Computed values

1. baddeleyite-type hafnium dioxide, rhodium in an interstitial position, spin-polarized, total moment 1 μB at charge state +4 and 0 μB at charge state +3: HISS (remark: an unsure charge correction; such values missed their lab check) emission linewidth at 0 K for electron capture by the +4 charge state 0.52 eV